Calculated properties

transition-state theory on ωB97M-V//r2SCAN+rVV10 predicts that the reaction OH* + aniline → NHPh* + H2O on OH/H-terminated Si(100)-(2×1) (one of each per dimer, all OH on the same side of the dimer row) (in-plane cell area 1.18 nm², pressure of the gas 10 Pa) (remark: r2SCAN+rVV10 missed its lab check on sticking probabilities; with estimated vibrations) has a log₁₀ of the net reaction rate per surface site (s⁻¹) at 150 °C, side reactions ignored of -10.9, a log₁₀ of the net reaction rate per surface site (s⁻¹) at 250 °C, side reactions ignored of -9.1, a log₁₀ of the net reaction rate per surface site (s⁻¹) at 350 °C, side reactions ignored of -7.9 and a log₁₀ of the net reaction rate per surface site (s⁻¹) at 450 °C, side reactions ignored of -7.0.
transition-state theory on rev-vdW-DF2//r2SCAN+rVV10 gives the reaction N-H* + MoO2Br2 → N-MoO2Br* + HBr on AlN(0001) slab in which three of every four top aluminum atoms carry NH<sub>2</sub> and the fourth carries NH<sub>3</sub> (in-plane cell area 1.00 nm², pressure of the gas 10 Pa) (remark: this method missed its lab check on sticking probabilities; includes a surface proton's move; the adsorbed by-product has given its proton to another atom; the polar slab has an unscreened field) a log₁₀ of the net reaction rate per surface site (s⁻¹) at 150 °C, side reactions ignored of -0.9, a log₁₀ of the net reaction rate per surface site (s⁻¹) at 250 °C, side reactions ignored of -0.8, a log₁₀ of the net reaction rate per surface site (s⁻¹) at 350 °C, side reactions ignored of -0.8 and a log₁₀ of the net reaction rate per surface site (s⁻¹) at 450 °C, side reactions ignored of -0.9.
transition-state theory on r2SCAN+rVV10 predicts that the reaction Hf(NMe2)4 → HfC8H24N4(H)* (in which the surface's O-H bond parts, with what it took from the surface in brackets; Hf(NMe2)4 = tetrakis(dimethylamido)hafnium) at a full inhibitor layer of acetylacetone (enol) (bound by Hacac + OH* → C5H7O2* + H2O; 3.3 per nm²) on amorphous HfO<sub>2</sub> with 6.7×10¹⁴ OH/cm² (in-plane cell area 1.19 nm², pressure of the gas 10 Pa) (remark: not checked against measurements; one patch of a glass that a learned potential made; the product can fall back, so it assumes a further step that takes 1 s; with estimated vibrations) has a log₁₀ of the net reaction rate per surface site (s⁻¹) at 150 °C, side reactions ignored of -16.7, a log₁₀ of the net reaction rate per surface site (s⁻¹) at 250 °C, side reactions ignored of -17.5 and a log₁₀ of the net reaction rate per surface site (s⁻¹) at 350 °C, side reactions ignored of -18.0.
transition-state theory on HSE06-D3(BJ)//r2SCAN+rVV10 gives the reaction O-H* + Hf(NMe2)4 → O-Hf(NMe2)3* + HNMe2 (Hf(NMe2)4 = tetrakis(dimethylamido)hafnium) at a full inhibitor layer of acetic acid (bound by AcOH + OH* → C2H3O2* + H2O; 3.9 per nm²), less one molecule per cell, on amorphous Ta2O5 with 4.7 OH per nm² (1.27 nm² cell, gas at 10 Pa) (remark: not checked against measurements; from a constrained structure, not a true saddle; one patch of a glass that a learned potential made; the separated products may be too high; the slab has a lower form; with estimated vibrations) a log₁₀ of the net reaction rate per surface site (s⁻¹) at 150 °C, side reactions ignored of 4.1, a log₁₀ of the net reaction rate per surface site (s⁻¹) at 250 °C, side reactions ignored of 4.1 and a log₁₀ of the net reaction rate per surface site (s⁻¹) at 350 °C, side reactions ignored of 3.9.
transition-state theory on optB88-vdW//r2SCAN+rVV10 gives the reaction HfCl4 → HfCl3* + Cl* (opening one of the surface's Si-O bonds) on amorphous SiO2 with 4.1 Si-CH3 per nm² (1.45 nm² cell, gas at 10 Pa) (remark: r2SCAN+rVV10 missed its lab check on sticking probabilities; an unconfirmed saddle; may include the release of crowding strain; one patch of a glass that a learned potential made; the slab may have a lower form; with estimated vibrations) a log₁₀ of the net reaction rate per surface site (s⁻¹) at 150 °C, side reactions ignored of -11.4, a log₁₀ of the net reaction rate per surface site (s⁻¹) at 250 °C, side reactions ignored of -9.2, a log₁₀ of the net reaction rate per surface site (s⁻¹) at 350 °C, side reactions ignored of -7.6 and a log₁₀ of the net reaction rate per surface site (s⁻¹) at 450 °C, side reactions ignored of -6.5.
transition-state theory on optB88-vdW//r2SCAN+rVV10 gives the reaction Mo(CO)6 → Mo(CO)5* + CO* at a full inhibitor layer of ethanethiol (bound by EtSH → C2H5S* + ½ H2; 6.1 per nm²) on bare W(110) (1.48 nm² cell, gas at 10 Pa) (remark: not checked against measurements; the inhibitors move aside, over an unknown barrier; with estimated vibrations) a log₁₀ of the net reaction rate per surface site (s⁻¹) at 150 °C, side reactions ignored of -29.3, a log₁₀ of the net reaction rate per surface site (s⁻¹) at 250 °C, side reactions ignored of -24.2 and a log₁₀ of the net reaction rate per surface site (s⁻¹) at 350 °C, side reactions ignored of -20.7.
transition-state theory on rev-vdW-DF2//r2SCAN+rVV10 predicts that the reaction Mo(C6H6)2 → C12H11Mo* + H* (by C-H scission) at a full inhibitor layer of aniline (bound by aniline → C6H6N* + ½ H2; 2.6 per nm²), less one molecule per cell, on clean Mo(110) surface (in-plane cell area 1.54 nm², pressure of the gas 10 Pa) (remark: not checked against measurements; a structure isn't fully relaxed; with estimated vibrations) has a log₁₀ of the net reaction rate per surface site (s⁻¹) at 150 °C, side reactions ignored of 4.2, a log₁₀ of the net reaction rate per surface site (s⁻¹) at 250 °C, side reactions ignored of 4.2 and a log₁₀ of the net reaction rate per surface site (s⁻¹) at 350 °C, side reactions ignored of 4.1.
transition-state theory on ωB97M-V//r2SCAN+rVV10 gives the reaction Mo(CO)6 → Mo(CO)5* + CO on Si0.5Ge0.5(100)-(2×1), with one H on each dimer atom (1.22 nm² cell, gas at 10 Pa) (remark: r2SCAN+rVV10 missed its lab check on sticking probabilities; one random arrangement of the alloy) a log₁₀ of the net reaction rate per surface site (s⁻¹) at 150 °C, side reactions ignored of -9.8, a log₁₀ of the net reaction rate per surface site (s⁻¹) at 250 °C, side reactions ignored of -7.7, a log₁₀ of the net reaction rate per surface site (s⁻¹) at 350 °C, side reactions ignored of -6.3 and a log₁₀ of the net reaction rate per surface site (s⁻¹) at 450 °C, side reactions ignored of -5.3.
transition-state theory on r2SCAN+rVV10 predicts that the reaction N-H* + MoO2Cl2 → N-MoO2Cl* + HCl at a full inhibitor layer of trichloro(propyl)silane (bound by Si(nPr)Cl3 + H* → SiC3H7Cl2* + HCl; 2.6 per nm²) on amorphous Si<sub>3</sub>N<sub>4</sub> film surface with NH<sub>2</sub> and NH site densities of 4.3 and 4.3 nm⁻², respectively (in-plane cell area 1.16 nm², pressure of the gas 10 Pa) (remark: not checked against measurements; from a constrained structure, not a true saddle; its edge-sharing tetrahedra may be unusually reactive; one patch of a glass that a learned potential made; the products lie above the transition state; the slab has a lower form; with estimated vibrations) has a log₁₀ of the net reaction rate per surface site (s⁻¹) at 250 °C, side reactions ignored of -4.8, a log₁₀ of the net reaction rate per surface site (s⁻¹) at 400 °C, side reactions ignored of -3.8 and a log₁₀ of the net reaction rate per surface site (s⁻¹) at 550 °C, side reactions ignored of -3.1.
transition-state theory on HSE06-D3(BJ)//r2SCAN+rVV10 predicts that the reaction O-[C3H9Si]* + MoO2Cl2 → O-MoO2Cl* + [C3H9Si]Cl at a full inhibitor layer of (dimethylamino)trimethylsilane (bound by SiMe3(NMe2) + H* → SiC3H9* + C2H7N; 3.4 per nm²), less one molecule per cell, on amorphous InGaZnO4 with 6.9 OH per nm² (1.16 nm² cell, gas at 10 Pa) (remark: not checked against measurements; an unconfirmed saddle; one patch of a glass that a learned potential made; other bonds change too; the slab has a lower form; with estimated vibrations) has a log₁₀ of the net reaction rate per surface site (s⁻¹) at 250 °C, side reactions ignored of -7.3, a log₁₀ of the net reaction rate per surface site (s⁻¹) at 400 °C, side reactions ignored of -4.9 and a log₁₀ of the net reaction rate per surface site (s⁻¹) at 550 °C, side reactions ignored of -3.9.
transition-state theory on rev-vdW-DF2//r2SCAN+rVV10 gives the reaction [C5H7O2]* + WCl5 → Cl* + [C5H7O2]WCl4* at a full inhibitor layer of acetylacetone (enol) (bound by Hacac → C5H7O2* + ½ H2; 3.4 per nm²) on bare TiN(100) surface (in-plane cell area 1.78 nm², pressure of the gas 10 Pa) (remark: not checked against measurements; each molecule is taken to wait as the bound ion; other bonds change too; the adsorbed precursor is ionized, so this holds only at about one per cell; the product can fall back, so it assumes a further step that takes 1 s; with estimated vibrations) a log₁₀ of the net reaction rate per surface site (s⁻¹) at 250 °C, side reactions ignored of -11.8, a log₁₀ of the net reaction rate per surface site (s⁻¹) at 400 °C, side reactions ignored of -9.7 and a log₁₀ of the net reaction rate per surface site (s⁻¹) at 550 °C, side reactions ignored of -9.6.
transition-state theory on rev-vdW-DF2//r2SCAN+rVV10 predicts that the reaction [C2F3O2]* + HfCp(NMe2)3 → NMe2* + [C2F3O2]Hf(C5H5)(NMe2)2* (HfCp(NMe2)3 = (cyclopentadienyl)tris(dimethylamido)hafnium) at a full inhibitor layer of CF3COOH (bound by CF3COOH → C2O2F3* + ½ H2; 6.1 per nm²) on bare Cu(111) (1.48 nm² cell, gas at 10 Pa) (remark: not checked against measurements; a surface atom is drawn up, over an unknown barrier; an unconfirmed saddle; its electronic state is in doubt; the adsorbed precursor is ionized, so this holds only at about one per cell; the product can fall back, so it assumes a further step that takes 1 s; with estimated vibrations) has a log₁₀ of the net reaction rate per surface site (s⁻¹) at 150 °C, side reactions ignored of -20.7, a log₁₀ of the net reaction rate per surface site (s⁻¹) at 250 °C, side reactions ignored of -19.7 and a log₁₀ of the net reaction rate per surface site (s⁻¹) at 350 °C, side reactions ignored of -19.0.
transition-state theory on ωB97M-V//r2SCAN+rVV10 gives the reaction O-H* + HfCl4 → O-HfCl3* + HCl at a full inhibitor layer of trimethoxy(propyl)silane (bound by Si(nPr)(OMe)3 + H* → SiC5H13O2* + CH4O; 2.0 per nm²), less one molecule per cell, on amorphous TiO<sub>2</sub> with 4.1×10¹⁴ OH/cm² (in-plane cell area 1.46 nm², pressure of the gas 10 Pa) (remark: not checked against measurements; an unconfirmed saddle; one patch of a glass that a learned potential made; with estimated vibrations) a log₁₀ of the net reaction rate per surface site (s⁻¹) at 150 °C, side reactions ignored of 2.3, a log₁₀ of the net reaction rate per surface site (s⁻¹) at 250 °C, side reactions ignored of 4.0 and a log₁₀ of the net reaction rate per surface site (s⁻¹) at 350 °C, side reactions ignored of 4.1.
transition-state theory on r2SCAN+rVV10 predicts that the reaction HfCp(NMe2)3 → Hf(C5H5)(NMe2)2* + NMe2* (HfCp(NMe2)3 = (cyclopentadienyl)tris(dimethylamido)hafnium) at a full inhibitor layer of 1,2,4-triazole (bound by triazole → C2H3N3*; 3.8 per nm²), less one molecule per cell, on bare Ru(0001) (1.57 nm² cell, gas at 10 Pa) (remark: not checked against measurements; an unconfirmed saddle; the product can fall back, so it assumes a further step that takes 1 s; with estimated vibrations) has a log₁₀ of the net reaction rate per surface site (s⁻¹) at 150 °C, side reactions ignored of -4.5, a log₁₀ of the net reaction rate per surface site (s⁻¹) at 250 °C, side reactions ignored of -7.4 and a log₁₀ of the net reaction rate per surface site (s⁻¹) at 350 °C, side reactions ignored of -9.5.
transition-state theory on optB88-vdW//r2SCAN+rVV10 predicts that the reaction [C4H10O3P]* + Mo(cht)(CO)3 → [C4H10O3P]Mo(cht)(CO)2* + CO (Mo(cht)(CO)3 = tricarbonyl(cycloheptatriene)molybdenum) at a full inhibitor layer of butylphosphonic acid (bound by BuPO3H2 + OH* → PC4H10O3* + H2O; 5.4 per nm²), less one molecule per cell, on amorphous Al2O3 with 7.2 OH per nm² (1.11 nm² cell, gas at 10 Pa) (remark: not checked against measurements; an unconfirmed saddle; one patch of a glass that a learned potential made; the reference layer relaxed to a lower form; the separated products may be too high; the slab has a lower form; with estimated vibrations) has a log₁₀ of the net reaction rate per surface site (s⁻¹) at 150 °C, side reactions ignored of -18.7, a log₁₀ of the net reaction rate per surface site (s⁻¹) at 250 °C, side reactions ignored of -15.2 and a log₁₀ of the net reaction rate per surface site (s⁻¹) at 350 °C, side reactions ignored of -12.9.
transition-state theory on optB88-vdW//r2SCAN+rVV10 gives the reaction Mo(C6H6)2 → C12H11Mo* + H* (by C-H scission) on clean Pt(111) surface (in-plane cell area 1.07 nm², pressure of the gas 10 Pa) (remark: r2SCAN+rVV10 missed its lab check on sticking probabilities; assumes that the H is carried off; crowded by its periodic images; its electronic state is in doubt; the adsorbed molecule has a nearly broken bond) a log₁₀ of the net reaction rate per surface site (s⁻¹) at 150 °C, side reactions ignored of -1.6, a log₁₀ of the net reaction rate per surface site (s⁻¹) at 250 °C, side reactions ignored of 1.4, a log₁₀ of the net reaction rate per surface site (s⁻¹) at 350 °C, side reactions ignored of 3.3 and a log₁₀ of the net reaction rate per surface site (s⁻¹) at 450 °C, side reactions ignored of 4.0.
transition-state theory on rev-vdW-DF2//r2SCAN+rVV10 gives the reaction Hf(NMe2)4 → Hf(NMe2)3* + NMe2* (Hf(NMe2)4 = tetrakis(dimethylamido)hafnium) at a full inhibitor layer of (dimethylamino)trimethylsilane (bound by SiMe3(NMe2) + H* → SiC3H9* + C2H7N; 2.7 per nm²) on model native oxide of Mo: a-MoO<sub>3</sub>, 4.1 OH nm⁻² (in-plane cell area 1.46 nm², pressure of the gas 10 Pa) (remark: not checked against measurements; a surface atom is drawn up, over an unknown barrier; from a constrained structure, not a true saddle; one patch of a glass that a learned potential made; the product can fall back, so it assumes a further step that takes 1 s; with estimated vibrations) a log₁₀ of the net reaction rate per surface site (s⁻¹) at 150 °C, side reactions ignored of -13.0, a log₁₀ of the net reaction rate per surface site (s⁻¹) at 250 °C, side reactions ignored of -13.6 and a log₁₀ of the net reaction rate per surface site (s⁻¹) at 350 °C, side reactions ignored of -14.0.
transition-state theory on HSE06-D3(BJ)//r2SCAN+rVV10 predicts that the reaction [C4H9O3P]H* + Ru(EtCp)2 → [C4H9O3P]Ru(EtCp)* + EtCpH (Ru(EtCp)2 = bis(ethylcyclopentadienyl)ruthenium) at a full inhibitor layer of butylphosphonic acid (bound by BuPO3H2 + OH* → PC4H10O3* + H2O; 1.4 per nm²) on amorphous WO3 with 4.1 OH per nm² (a model of tungsten's native oxide) (1.46 nm² cell, gas at 10 Pa) (remark: not checked against measurements; its electronic state is in doubt; may be too low, as electrons probably enter the slab's coarsely sampled conduction band; one patch of a glass that a learned potential made; with estimated vibrations) has a log₁₀ of the net reaction rate per surface site (s⁻¹) at 150 °C, side reactions ignored of -24.7, a log₁₀ of the net reaction rate per surface site (s⁻¹) at 250 °C, side reactions ignored of -20.2 and a log₁₀ of the net reaction rate per surface site (s⁻¹) at 350 °C, side reactions ignored of -17.1.
transition-state theory on rev-vdW-DF2//r2SCAN+rVV10 predicts that the reaction MoCl5 → MoCl4* + Cl* on hydroxylated monoclinic ZrO2(-111), with 4.5 bridging OH per nm² (1.33 nm² cell, gas at 10 Pa) (remark: this method missed its lab check on sticking probabilities; an unconfirmed saddle; includes a rearrangement of the surface; other bonds change too; the product can fall back, so it assumes a further step that takes 1 s; the saddle may be that of another motion; with estimated vibrations) has a log₁₀ of the net reaction rate per surface site (s⁻¹) at 150 °C, side reactions ignored of 3.5, a log₁₀ of the net reaction rate per surface site (s⁻¹) at 250 °C, side reactions ignored of 2.8, a log₁₀ of the net reaction rate per surface site (s⁻¹) at 350 °C, side reactions ignored of 2.3 and a log₁₀ of the net reaction rate per surface site (s⁻¹) at 450 °C, side reactions ignored of 2.0.
transition-state theory on HSE06-D3(BJ)//r2SCAN+rVV10 gives the reaction Ru(cymene)(chd) → C16H21Ru* + H* (by C-H scission; Ru(cymene)(chd) = (1,3-cyclohexadiene)(p-cymene)ruthenium) on Cu<sub>2</sub>O(100) slab with 5.6 bridge-bonded OH per nm² (native Cu oxide model) (in-plane cell area 1.43 nm², pressure of the gas 10 Pa) (remark: r2SCAN+rVV10 missed its lab check on sticking probabilities; a by-product's leaving isn't counted; a lower path may exist; crowded by its periodic images; the product can fall back, so it assumes a further step that takes 1 s; with estimated vibrations) a log₁₀ of the net reaction rate per surface site (s⁻¹) at 150 °C, side reactions ignored of -21.3, a log₁₀ of the net reaction rate per surface site (s⁻¹) at 250 °C, side reactions ignored of -18.9, a log₁₀ of the net reaction rate per surface site (s⁻¹) at 350 °C, side reactions ignored of -18.5 and a log₁₀ of the net reaction rate per surface site (s⁻¹) at 450 °C, side reactions ignored of -18.2.